{"compound": "the gas-phase dissociation AlH(NH2)2 → AlH(NH2) + NH2", "method": "ωB97M-V//ωB97X-D3(BJ)", "remark": "not checked against measurements", "bond dissociation energy at 0 K [eV]": 4.69}
{"compound": "gas-phase dissociation MoF5(NHtBu) → MoF5 + NHtBu", "method": "PBE0-D3(BJ)//ωB97X-D3(BJ)", "remark": "not checked against measurements", "bond dissociation energy at 0 K [eV]": 2.10}
{"compound": "FeH → Fe + H (gas phase)", "method": "PBE0-D3(BJ)//ωB97X-D3(BJ)", "remark": "not checked against measurements", "bond dissociation energy at 0 K [eV]": 2.01}
{"compound": "the gas-phase dissociation AsMe2 → AsMe + CH3", "method": "ωB97M-V//ωB97X-D3(BJ)", "remark": "not checked against measurements", "bond dissociation energy at 0 K [eV]": 2.56}
{"compound": "gas-phase dissociation Ga(acac)2 → Ga(acac) + acac", "system": "acac: acetylacetonato", "method": "PBE0-D3(BJ)//ωB97X-D3(BJ)", "remark": "not checked against measurements", "bond dissociation energy at 0 K [eV]": 1.99}
{"compound": "gas-phase dissociation BMe(OH2) → B(OH2) + CH3", "method": "r²SCAN-D4//ωB97X-D3(BJ)", "remark": "not checked against measurements", "bond dissociation energy at 0 K [eV]": 3.56}
{"compound": "Ta(OH) + OH dissociation channel of the isolated Ta(OH)2 molecule", "method": "B2GP-PLYP-D3(BJ)//ωB97X-D3(BJ)", "remark": "not checked against measurements; a ground state's spin is unsure; spin-contaminated", "bond dissociation energy at 0 K [eV]": 5.95}
{"compound": "the gas-phase dissociation BMe(NMe2)2 → BMe(NMe2) + NMe2", "method": "ωB97M-V//ωB97X-D3(BJ)", "remark": "not checked against measurements", "bond dissociation energy at 0 K [eV]": 4.71}
{"compound": "gas-phase dissociation AlMe2(SiCl3) → AlMe2 + SiCl3", "method": "B2GP-PLYP-D3(BJ)//ωB97X-D3(BJ)", "remark": "not checked against measurements", "bond dissociation energy at 0 K [eV]": 3.17}
{"compound": "SnH(C2H4) + H channel of gas-phase SnH2(C2H4) dissociation", "method": "CCSD(T)//ωB97X-D3(BJ)", "remark": "not checked against measurements", "bond dissociation energy at 0 K [eV]": 2.62}
{"compound": "gas-phase dissociation SiH2(NMe2) → SiH(NMe2) + H", "method": "PBE0-D3(BJ)//ωB97X-D3(BJ)", "remark": "not checked against measurements", "bond dissociation energy at 0 K [eV]": 2.22}
{"compound": "gas-phase dissociation MoCpCl → MoCl + Cp", "method": "B2GP-PLYP-D3(BJ)//ωB97X-D3(BJ)", "remark": "not checked against measurements", "bond dissociation energy at 0 K [eV]": 4.13}
{"compound": "RhF(OH) + F channel of gas-phase RhF2(OH) dissociation", "method": "B2GP-PLYP-D3(BJ)//ωB97X-D3(BJ)", "remark": "not checked against measurements", "bond dissociation energy at 0 K [eV]": 2.98}
{"compound": "the gas-phase dissociation RuBr3 → RuBr2 + Br", "method": "r²SCAN-D4//ωB97X-D3(BJ)", "remark": "not checked against measurements", "bond dissociation energy at 0 K [eV]": 2.39}
{"compound": "gas-phase dissociation InMe2(NH2) → InMe2 + NH2", "method": "CCSD(T)//ωB97X-D3(BJ)", "remark": "not checked against measurements", "bond dissociation energy at 0 K [eV]": 3.31}
{"compound": "gas-phase dissociation NiCp(OH) → NiCp + OH", "method": "B2GP-PLYP-D3(BJ)//ωB97X-D3(BJ)", "remark": "not checked against measurements", "bond dissociation energy at 0 K [eV]": 3.48}
{"compound": "SbBr + H channel of gas-phase SbHBr dissociation", "method": "ωB97M-V//ωB97X-D3(BJ)", "remark": "not checked against measurements", "bond dissociation energy at 0 K [eV]": 2.51}
{"compound": "the gas-phase dissociation In(SH)3 → In(SH)2 + SH", "method": "ωB97M-V//ωB97X-D3(BJ)", "remark": "not checked against measurements", "bond dissociation energy at 0 K [eV]": 3.08}
{"compound": "gas-phase dissociation nPrCHO → CH2CH2CHO + CH3", "system": "parent molecule: butanal", "method": "PBE0-D3(BJ)//ωB97X-D3(BJ)", "remark": "not checked against measurements", "bond dissociation energy at 0 K [eV]": 3.67}
{"compound": "BaO → Ba + O (gas phase)", "method": "ωB97M-V//ωB97X-D3(BJ)", "remark": "not checked against measurements", "bond dissociation energy at 0 K [eV]": 5.54}
{"compound": "gas-phase dissociation SnEtCl → SnEt + Cl", "method": "B2GP-PLYP-D3(BJ)//ωB97X-D3(BJ)", "remark": "not checked against measurements", "bond dissociation energy at 0 K [eV]": 3.98}
{"compound": "gas-phase dissociation GaH2(OSiMe3) → GaH(OSiMe3) + H", "method": "CCSD(T)//ωB97X-D3(BJ)", "remark": "not checked against measurements", "bond dissociation energy at 0 K [eV]": 3.37}
{"compound": "the gas-phase dissociation ZrCl3(OtBu) → ZrCl3 + OtBu", "method": "r²SCAN-D4//ωB97X-D3(BJ)", "remark": "not checked against measurements", "bond dissociation energy at 0 K [eV]": 5.01}
{"compound": "gas-phase dissociation nPrOH → nPr + OH", "system": "parent molecule: 1-propanol", "method": "r²SCAN-D4//ωB97X-D3(BJ)", "remark": "not checked against measurements", "bond dissociation energy at 0 K [eV]": 3.69}